First-principles data

Within scalar-relativistic r²SCAN, an isolated neutral Ne–K atom pair (lowest electronic state found) is found to have a highest occupied orbital energy (0.4 Å apart) of -4.48 eV, a highest occupied orbital energy (0.45 Å apart) of -4.01 eV, a highest occupied orbital energy (0.5 Å apart) of -4.06 eV, a highest occupied orbital energy (0.6 Å apart) of -3.28 eV, a highest occupied orbital energy (0.7 Å apart) of -2.94 eV and a highest occupied orbital energy (0.8 Å apart) of -2.70 eV.
Within scalar-relativistic r²SCAN, an isolated pair of neutral Br and Hg atoms (lowest electronic state found) is found to have a highest occupied orbital energy (1.4 Å apart) of -3.97 eV, a highest occupied orbital energy (1.5 Å apart) of -4.21 eV, a highest occupied orbital energy (1.6 Å apart) of -4.46 eV, a highest occupied orbital energy (1.8 Å apart) of -4.95 eV, a highest occupied orbital energy (2 Å apart) of -5.44 eV and a highest occupied orbital energy (2.2 Å apart) of -5.89 eV.